Relaxed structures from a DFT study of C on N's site at the threading edge (a-type) dislocation in AlN (P63mc)

They can include metastable forms and reference structures, such as a clean host or a free molecule. Learned potentials proposed many of the starting structures, and made any amorphous part.

The defect in the dipole's cell (Al340CN339, net moment 1 μB), relaxed in r2SCAN:
680
Lattice="26.4386 0 -0.0002 1.6211 26.9622 -0.0001 0 0 9.9566" pbc="T T T"
Al 20.936 19.038 0.031
Al 23.437 19.027 0.03
Al 20.373 21.891 0.018
Al 23.967 21.875 0.015
N 8.98 9.06 1.822
N 22.187 16.214 1.844
N 18.92 0.204 1.898
N 22.19 0.178 1.897
N 15.621 0.344 1.899
N 25.486 0.266 1.897
N 2.372 0.424 1.897
N 12.298 0.539 1.9
N 5.698 0.589 1.899
N 8.998 0.65 1.901
N 20.57 2.83 1.894
N 23.81 2.844 1.895
N 0.644 2.942 1.896
N 17.324 2.902 1.896
N 3.961 3.105 1.898
N 14.034 3.059 1.899
N 7.325 3.303 1.902
N 10.68 3.279 1.902
N 19.007 5.519 1.893
N 22.19 5.485 1.891
N 25.381 5.531 1.893
N 15.803 5.633 1.898
N 2.169 5.656 1.898
N 12.528 5.84 1.906
N 5.465 5.872 1.906
N 8.983 6.245 1.932
N 20.658 8.187 1.884
N 23.725 8.188 1.884
N 17.612 8.281 1.885
N 26.778 8.288 1.884
N 3.334 8.478 1.881
N 14.624 8.461 1.882
N 11.75 8.735 1.859
N 6.204 8.765 1.857
N 19.207 10.949 1.877
N 22.19 10.88 1.876
N 25.175 10.948 1.877
N 1.679 11.142 1.879
N 16.268 11.137 1.88
N 4.583 11.388 1.873
N 13.366 11.373 1.874
N 7.482 11.627 1.859
N 10.476 11.62 1.859
N 20.713 13.599 1.869
N 23.665 13.595 1.868
N 17.804 13.811 1.877
N 26.577 13.806 1.876
N 3.048 14.044 1.878
N 14.896 14.041 1.878
N 5.98 14.248 1.872
N 11.971 14.244 1.873
N 8.977 14.315 1.87
N 25.048 16.448 1.868
N 19.328 16.463 1.87
N 1.507 16.706 1.88
N 16.431 16.715 1.881
N 4.457 16.893 1.878
N 13.487 16.896 1.879
N 7.462 16.989 1.877
N 10.487 16.99 1.878
N 20.901 19.111 1.897
N 23.477 19.099 1.894
N 18.069 19.37 1.876
N 26.299 19.35 1.875
N 2.837 19.523 1.881
N 15.098 19.541 1.882
N 5.89 19.635 1.883
N 12.055 19.645 1.883
N 8.974 19.677 1.883
N 23.957 21.836 1.931
N 20.379 21.855 1.93
N 17.024 22.088 1.898
N 27.33 22.051 1.897
N 4.158 22.212 1.892
N 13.777 22.246 1.893
N 7.376 22.306 1.891
N 10.574 22.319 1.891
N 22.17 24.467 1.899
N 25.504 24.546 1.9
N 18.839 24.59 1.901
N 2.404 24.72 1.897
N 15.513 24.79 1.898
N 5.709 24.876 1.895
N 12.232 24.929 1.896
N 8.977 24.957 1.896
Al 22.193 20.638 2.364
Al 18.612 21.11 2.449
Al 25.737 21.083 2.45
Al 18.934 2.012 2.474
Al 22.19 1.984 2.474
Al 15.652 2.148 2.475
Al 25.463 2.065 2.475
Al 2.332 2.218 2.476
Al 12.327 2.348 2.476
Al 5.67 2.394 2.476
Al 8.999 2.466 2.476
Al 20.59 4.628 2.477
Al 23.794 4.641 2.477
Al 0.581 4.735 2.478
Al 17.381 4.7 2.478
Al 3.856 4.894 2.481
Al 14.13 4.855 2.48
Al 7.224 5.099 2.497
Al 10.789 5.071 2.503
Al 19.104 7.315 2.481
Al 22.191 7.28 2.48
Al 25.283 7.326 2.481
Al 1.91 7.447 2.483
Al 16.049 7.427 2.483
Al 4.902 7.637 2.485
Al 13.06 7.612 2.485
Al 7.716 7.941 2.493
Al 10.227 7.917 2.49
Al 20.68 9.976 2.48
Al 23.702 9.977 2.48
Al 17.682 10.075 2.481
Al 26.704 10.082 2.481
Al 3.215 10.277 2.479
Al 14.737 10.262 2.479
Al 6.113 10.539 2.475
Al 11.838 10.516 2.475
Al 8.977 10.76 2.473
Al 19.205 12.73 2.479
Al 22.188 12.655 2.478
Al 25.174 12.729 2.479
Al 1.664 12.938 2.478
Al 16.281 12.936 2.478
Al 4.575 13.176 2.477
Al 13.372 13.165 2.476
Al 7.494 13.379 2.478
Al 10.458 13.373 2.478
Al 20.698 15.36 2.476
Al 23.675 15.355 2.476
Al 17.807 15.603 2.477
Al 26.571 15.595 2.476
Al 3.038 15.838 2.478
Al 14.904 15.837 2.478
Al 5.984 16.023 2.478
Al 11.963 16.02 2.478
Al 8.975 16.086 2.478
Al 22.185 17.936 2.463
Al 19.405 18.247 2.473
Al 24.967 18.227 2.472
Al 1.404 18.5 2.476
Al 16.529 18.512 2.477
Al 4.394 18.678 2.476
Al 13.547 18.683 2.477
Al 7.442 18.771 2.476
Al 10.506 18.772 2.476
Al 2.58 21.296 2.467
Al 15.347 21.317 2.468
Al 5.793 21.417 2.472
Al 12.153 21.429 2.472
Al 8.977 21.463 2.473
Al 23.852 23.643 2.46
Al 20.483 23.661 2.459
Al 27.217 23.835 2.468
Al 17.129 23.879 2.468
Al 4.092 23.998 2.472
Al 13.84 24.037 2.472
Al 7.359 24.096 2.473
Al 10.597 24.111 2.473
Al 22.171 26.289 2.468
Al 18.868 26.4 2.47
Al 25.474 26.352 2.471
Al 2.362 26.512 2.473
Al 15.545 26.592 2.472
Al 5.686 26.671 2.473
Al 12.249 26.731 2.473
Al 8.978 26.758 2.473
N 7.686 7.847 4.345
N 10.26 7.829 4.345
N 8.976 10.73 4.331
N 22.184 17.879 4.315
N 24.975 18.189 4.349
N 18.933 2.032 4.385
N 22.191 2.005 4.384
N 25.464 2.09 4.384
N 2.333 2.247 4.386
N 15.649 2.172 4.387
N 5.674 2.422 4.391
N 12.321 2.374 4.391
N 8.998 2.49 4.392
N 20.592 4.641 4.381
N 17.385 4.714 4.383
N 23.793 4.656 4.38
N 0.578 4.753 4.382
N 3.85 4.915 4.387
N 14.133 4.873 4.388
N 7.236 5.129 4.395
N 10.768 5.106 4.394
N 19.109 7.313 4.373
N 22.192 7.281 4.373
N 25.279 7.325 4.373
N 1.895 7.439 4.371
N 16.063 7.417 4.372
N 4.869 7.611 4.364
N 13.091 7.585 4.366
N 20.677 9.966 4.368
N 23.704 9.969 4.368
N 17.676 10.059 4.369
N 26.71 10.067 4.368
N 14.731 10.24 4.368
N 3.22 10.256 4.367
N 6.116 10.509 4.356
N 11.834 10.487 4.357
N 22.188 12.641 4.362
N 19.192 12.71 4.364
N 25.187 12.71 4.363
N 1.679 12.916 4.367
N 16.266 12.913 4.368
N 13.358 13.142 4.365
N 4.588 13.154 4.364
N 7.501 13.359 4.354
N 10.449 13.352 4.355
N 20.686 15.333 4.353
N 23.685 15.328 4.352
N 17.794 15.579 4.365
N 26.584 15.571 4.364
N 3.048 15.819 4.368
N 14.894 15.817 4.369
N 5.991 16.009 4.365
N 11.956 16.005 4.365
N 8.975 16.075 4.364
N 19.397 18.21 4.351
N 1.398 18.485 4.371
N 16.535 18.495 4.371
N 4.391 18.672 4.373
N 13.549 18.675 4.373
N 7.442 18.769 4.372
N 10.507 18.77 4.372
N 18.622 21.115 4.393
N 25.723 21.091 4.393
N 2.569 21.307 4.386
N 15.357 21.325 4.386
N 5.789 21.429 4.382
N 12.157 21.438 4.382
N 8.978 21.473 4.38
N 20.481 23.693 4.386
N 23.851 23.671 4.385
N 17.128 23.902 4.387
N 27.216 23.861 4.386
N 4.092 24.022 4.385
N 7.36 24.116 4.384
N 10.597 24.129 4.384
N 13.84 24.057 4.385
N 22.17 26.311 4.388
N 18.864 26.426 4.388
N 25.475 26.379 4.387
N 2.365 26.543 4.386
N 15.541 26.619 4.388
N 5.689 26.7 4.387
N 8.98 26.782 4.387
N 12.246 26.755 4.387
N 22.193 20.701 4.489
Al 12.539 5.847 4.941
Al 5.45 5.88 4.94
Al 8.978 6.301 4.863
Al 8.979 9.001 4.943
Al 18.917 0.229 4.961
Al 22.191 0.203 4.961
Al 25.489 0.295 4.962
Al 15.617 0.371 4.962
Al 2.374 0.455 4.963
Al 5.7 0.614 4.961
Al 12.295 0.563 4.961
Al 8.997 0.67 4.96
Al 20.57 2.849 4.962
Al 17.324 2.922 4.962
Al 23.811 2.866 4.962
Al 0.644 2.967 4.962
Al 3.959 3.131 4.96
Al 14.032 3.083 4.959
Al 7.324 3.328 4.954
Al 10.678 3.306 4.953
Al 19.011 5.529 4.962
Al 22.19 5.496 4.963
Al 25.377 5.543 4.961
Al 15.813 5.641 4.958
Al 2.158 5.667 4.957
Al 20.659 8.184 4.967
Al 23.724 8.187 4.966
Al 17.615 8.273 4.967
Al 26.775 8.282 4.966
Al 14.63 8.444 4.966
Al 3.327 8.463 4.966
Al 6.208 8.728 4.957
Al 11.746 8.7 4.957
Al 19.2 10.935 4.969
Al 22.19 10.87 4.969
Al 25.182 10.935 4.969
Al 1.69 11.123 4.967
Al 16.258 11.117 4.967
Al 13.354 11.349 4.965
Al 4.595 11.365 4.965
Al 7.493 11.598 4.962
Al 10.464 11.59 4.962
Al 20.705 13.58 4.97
Al 23.672 13.577 4.97
Al 17.79 13.788 4.967
Al 26.591 13.784 4.967
Al 3.063 14.023 4.966
Al 14.881 14.018 4.966
Al 5.993 14.228 4.966
Al 11.957 14.223 4.966
Al 8.977 14.299 4.965
Al 22.187 16.185 4.973
Al 19.321 16.431 4.97
Al 25.055 16.417 4.97
Al 1.513 16.685 4.968
Al 16.424 16.693 4.968
Al 4.463 16.878 4.969
Al 13.48 16.88 4.97
Al 7.464 16.98 4.968
Al 10.484 16.98 4.968
Al 20.926 19.011 4.958
Al 23.453 18.997 4.96
Al 18.096 19.343 4.978
Al 26.271 19.324 4.978
Al 2.823 19.515 4.973
Al 15.111 19.53 4.972
Al 5.885 19.634 4.97
Al 12.059 19.642 4.97
Al 8.975 19.678 4.969
Al 20.334 21.905 4.964
Al 23.989 21.877 4.958
Al 17.024 22.107 4.968
Al 27.327 22.072 4.968
Al 4.154 22.229 4.967
Al 7.376 22.32 4.966
Al 10.576 22.331 4.966
Al 13.781 22.259 4.966
Al 22.17 24.495 4.964
Al 18.832 24.619 4.964
Al 25.507 24.576 4.964
Al 2.405 24.749 4.964
Al 15.51 24.814 4.963
Al 5.71 24.9 4.964
Al 12.231 24.948 4.963
Al 8.978 24.977 4.964
N 11.75 8.735 6.837
N 6.204 8.765 6.835
N 8.98 9.06 6.801
N 7.482 11.628 6.837
N 10.476 11.62 6.838
N 20.715 13.605 6.847
N 23.663 13.601 6.846
N 8.977 14.315 6.849
N 22.187 16.234 6.829
N 20.902 19.124 6.81
N 23.474 19.113 6.81
N 18.92 0.204 6.876
N 22.19 0.178 6.875
N 15.623 0.342 6.877
N 25.485 0.264 6.875
N 2.372 0.424 6.875
N 12.299 0.539 6.878
N 5.698 0.589 6.877
N 8.998 0.649 6.879
N 20.57 2.83 6.873
N 23.81 2.844 6.873
N 0.643 2.941 6.874
N 17.324 2.902 6.874
N 3.96 3.105 6.876
N 14.034 3.059 6.877
N 7.325 3.303 6.88
N 10.68 3.279 6.88
N 19.007 5.519 6.871
N 22.19 5.486 6.87
N 25.381 5.531 6.871
N 15.803 5.633 6.876
N 2.169 5.656 6.876
N 12.528 5.84 6.884
N 5.465 5.872 6.885
N 8.983 6.245 6.91
N 20.658 8.187 6.862
N 23.725 8.189 6.862
N 17.613 8.281 6.863
N 26.778 8.289 6.863
N 3.334 8.479 6.859
N 14.624 8.461 6.86
N 22.19 10.882 6.855
N 19.208 10.951 6.856
N 25.175 10.951 6.856
N 1.679 11.143 6.857
N 16.269 11.138 6.858
N 4.583 11.389 6.851
N 13.366 11.373 6.852
N 17.805 13.814 6.856
N 26.575 13.809 6.855
N 3.048 14.045 6.856
N 14.896 14.042 6.857
N 5.98 14.248 6.851
N 11.971 14.244 6.851
N 19.331 16.472 6.852
N 25.046 16.458 6.851
N 1.506 16.707 6.857
N 16.432 16.716 6.858
N 4.456 16.893 6.857
N 13.487 16.897 6.857
N 7.462 16.989 6.856
N 10.487 16.99 6.856
N 18.073 19.373 6.858
N 26.295 19.353 6.857
N 2.834 19.523 6.86
N 15.1 19.541 6.861
N 5.889 19.635 6.861
N 12.055 19.645 6.862
N 8.974 19.677 6.862
N 23.936 21.837 6.854
N 20.402 21.854 6.853
N 17.028 22.088 6.874
N 27.326 22.051 6.873
N 4.157 22.211 6.87
N 13.779 22.246 6.871
N 7.376 22.306 6.869
N 10.575 22.319 6.869
N 22.171 24.468 6.881
N 25.5 24.541 6.878
N 18.843 24.584 6.878
N 2.403 24.719 6.874
N 15.513 24.79 6.875
N 5.708 24.876 6.873
N 12.233 24.928 6.875
N 8.977 24.957 6.874
Al 22.184 20.669 7.035
Al 22.185 17.968 7.447
Al 18.616 21.111 7.436
Al 25.732 21.086 7.434
Al 2.578 21.296 7.446
Al 15.349 21.317 7.447
Al 23.848 23.636 7.444
Al 20.489 23.655 7.445
Al 27.217 23.835 7.448
Al 17.129 23.879 7.448
Al 22.171 26.29 7.45
Al 25.473 26.35 7.45
Al 18.869 26.397 7.45
Al 18.934 2.011 7.453
Al 22.19 1.984 7.452
Al 15.653 2.147 7.453
Al 25.462 2.064 7.453
Al 2.332 2.218 7.454
Al 12.327 2.348 7.454
Al 5.67 2.394 7.454
Al 8.999 2.466 7.454
Al 20.59 4.628 7.455
Al 23.794 4.641 7.455
Al 0.581 4.735 7.457
Al 17.381 4.7 7.456
Al 3.856 4.894 7.459
Al 14.13 4.854 7.458
Al 7.224 5.099 7.476
Al 10.789 5.071 7.481
Al 19.104 7.315 7.459
Al 22.191 7.28 7.458
Al 25.283 7.326 7.459
Al 1.909 7.447 7.462
Al 16.049 7.428 7.461
Al 4.901 7.637 7.463
Al 13.06 7.612 7.463
Al 7.716 7.941 7.472
Al 10.227 7.917 7.469
Al 20.68 9.977 7.459
Al 23.701 9.979 7.459
Al 17.683 10.076 7.459
Al 26.703 10.083 7.459
Al 3.214 10.277 7.457
Al 14.737 10.263 7.457
Al 6.112 10.539 7.453
Al 11.838 10.516 7.453
Al 8.977 10.76 7.451
Al 19.207 12.733 7.457
Al 22.188 12.659 7.456
Al 25.172 12.732 7.457
Al 1.662 12.94 7.456
Al 16.283 12.937 7.456
Al 4.574 13.176 7.455
Al 13.373 13.165 7.455
Al 7.494 13.379 7.456
Al 10.458 13.373 7.456
Al 20.701 15.368 7.457
Al 23.671 15.363 7.457
Al 17.809 15.607 7.457
Al 26.568 15.599 7.456
Al 3.037 15.838 7.456
Al 14.905 15.838 7.456
Al 5.983 16.023 7.457
Al 11.964 16.02 7.457
Al 8.975 16.086 7.457
Al 24.952 18.242 7.451
Al 19.419 18.261 7.452
Al 1.401 18.5 7.457
Al 16.532 18.512 7.457
Al 4.392 18.678 7.455
Al 13.548 18.683 7.455
Al 7.442 18.771 7.455
Al 10.506 18.773 7.455
Al 5.793 21.417 7.45
Al 12.153 21.429 7.451
Al 8.977 21.463 7.452
Al 4.091 23.998 7.45
Al 13.841 24.037 7.451
Al 7.359 24.096 7.451
Al 10.597 24.11 7.452
Al 2.362 26.512 7.451
Al 15.546 26.592 7.451
Al 5.685 26.671 7.451
Al 12.249 26.731 7.451
Al 8.978 26.758 7.452
N 1.895 7.439 9.349
N 16.063 7.417 9.35
N 4.869 7.611 9.343
N 13.091 7.585 9.344
N 7.686 7.847 9.323
N 10.26 7.829 9.323
N 20.678 9.966 9.346
N 23.704 9.969 9.346
N 17.676 10.059 9.347
N 26.709 10.068 9.346
N 14.732 10.241 9.346
N 3.22 10.257 9.346
N 6.116 10.509 9.334
N 11.834 10.487 9.336
N 8.976 10.73 9.309
N 22.188 12.641 9.34
N 19.192 12.711 9.342
N 25.186 12.711 9.341
N 1.677 12.918 9.345
N 16.267 12.914 9.346
N 13.359 13.142 9.344
N 4.588 13.155 9.343
N 7.501 13.359 9.333
N 10.45 13.352 9.333
N 20.685 15.332 9.33
N 23.686 15.328 9.33
N 17.796 15.583 9.343
N 26.58 15.576 9.342
N 3.046 15.82 9.347
N 14.895 15.818 9.347
N 5.99 16.009 9.343
N 11.956 16.005 9.344
N 8.975 16.075 9.342
N 22.182 17.886 9.298
N 19.414 18.224 9.333
N 24.954 18.207 9.331
N 1.394 18.485 9.349
N 16.537 18.496 9.35
N 18.933 2.031 9.364
N 22.191 2.004 9.363
N 25.465 2.091 9.362
N 2.334 2.248 9.364
N 15.649 2.173 9.365
N 5.674 2.422 9.369
N 12.32 2.374 9.37
N 8.998 2.49 9.37
N 20.592 4.641 9.359
N 17.385 4.713 9.361
N 23.793 4.656 9.359
N 0.578 4.753 9.36
N 3.851 4.916 9.365
N 14.133 4.873 9.366
N 7.236 5.129 9.373
N 10.768 5.106 9.373
N 19.109 7.313 9.351
N 22.192 7.281 9.351
N 25.279 7.326 9.351
N 4.39 18.672 9.351
N 13.55 18.675 9.351
N 7.442 18.769 9.351
N 10.507 18.77 9.351
N 18.615 21.127 9.373
N 25.732 21.104 9.373
N 2.571 21.308 9.364
N 15.355 21.326 9.364
N 5.79 21.429 9.36
N 12.157 21.438 9.36
N 8.978 21.473 9.358
N 20.469 23.694 9.368
N 23.866 23.677 9.368
N 17.124 23.905 9.365
N 27.22 23.865 9.364
N 4.093 24.023 9.363
N 7.36 24.116 9.362
N 10.597 24.129 9.362
N 13.839 24.057 9.363
N 22.17 26.31 9.368
N 18.862 26.427 9.366
N 25.478 26.382 9.365
N 2.366 26.544 9.364
N 15.54 26.62 9.366
N 5.689 26.7 9.365
N 8.98 26.782 9.365
N 12.246 26.755 9.366
C 22.176 20.755 9.588
Al 8.978 6.301 9.841
Al 18.917 0.227 9.939
Al 22.191 0.202 9.939
Al 25.489 0.296 9.94
Al 15.617 0.371 9.939
Al 2.375 0.455 9.941
Al 5.7 0.614 9.94
Al 12.294 0.564 9.939
Al 8.997 0.67 9.939
Al 20.57 2.849 9.94
Al 17.324 2.922 9.94
Al 23.811 2.865 9.94
Al 0.644 2.967 9.94
Al 3.96 3.131 9.938
Al 14.032 3.083 9.937
Al 7.324 3.328 9.932
Al 10.678 3.306 9.932
Al 19.011 5.528 9.94
Al 22.19 5.496 9.941
Al 25.378 5.543 9.94
Al 15.813 5.641 9.936
Al 2.158 5.668 9.935
Al 12.539 5.847 9.919
Al 5.45 5.88 9.918
Al 20.659 8.184 9.945
Al 23.724 8.187 9.944
Al 17.615 8.273 9.945
Al 26.775 8.282 9.944
Al 14.63 8.444 9.944
Al 3.327 8.463 9.944
Al 6.208 8.728 9.935
Al 11.746 8.7 9.935
Al 8.979 9.001 9.921
Al 19.2 10.935 9.947
Al 22.19 10.87 9.947
Al 25.182 10.936 9.947
Al 1.689 11.124 9.945
Al 16.258 11.118 9.945
Al 13.354 11.349 9.943
Al 4.595 11.365 9.943
Al 7.492 11.598 9.941
Al 10.464 11.59 9.941
Al 20.705 13.58 9.949
Al 23.672 13.578 9.948
Al 17.791 13.791 9.945
Al 26.589 13.787 9.945
Al 3.063 14.023 9.945
Al 14.881 14.019 9.945
Al 5.992 14.228 9.945
Al 11.957 14.223 9.945
Al 8.977 14.299 9.943
Al 22.187 16.189 9.942
Al 19.326 16.44 9.943
Al 25.049 16.428 9.943
Al 1.512 16.687 9.947
Al 16.426 16.694 9.947
Al 4.462 16.878 9.948
Al 13.481 16.88 9.948
Al 7.464 16.98 9.946
Al 10.485 16.98 9.946
Al 26.265 19.332 9.95
Al 15.112 19.531 9.95
Al 5.885 19.634 9.948
Al 12.06 19.642 9.948
Al 8.975 19.678 9.947
Al 17.027 22.107 9.945
Al 27.327 22.074 9.946
Al 4.155 22.229 9.945
Al 7.376 22.32 9.944
Al 10.576 22.331 9.944
Al 13.781 22.259 9.944
Al 22.17 24.486 9.937
Al 18.833 24.617 9.94
Al 25.509 24.577 9.94
Al 2.406 24.75 9.943
Al 15.509 24.814 9.942
Al 5.711 24.9 9.943
Al 12.231 24.948 9.942
Al 8.978 24.977 9.942
Al 18.101 19.351 9.95
Al 2.821 19.516 9.95
